Simulation summary

We ran mBEEF on orthorhombic Rh2BaGeAs (No. 42) and found that its density of states within about 0.4 eV of the Fermi level is 0.442 states/eV per atom.

When triclinic Hg2Cd4S4TeSe (No. 1) is calculated with PBEsol0, the calculated band gap is 1.65 eV.

We ran DFT-PBEsol on monoclinic PbCa2SrSe4 (No. 10) and found that its hole mass (harmonic mean over directions) is 0.690 m_e, its shear modulus (Hill average) is 30.11 GPa, its Young's modulus (Hill average) is 75.37 GPa, its highest zone-centre vibration of the computed cell is 212.3 cm⁻¹, its Poisson's ratio (Hill average) is 0.252 and its longitudinal speed of sound in a polycrystal is 4.154 km/s.

When orthorhombic Zn4HgTe5 (No. 44) is calculated with DFT (r2SCAN) (remark: without LO-TO splitting), the highest zone-center phonon is 185 cm⁻¹.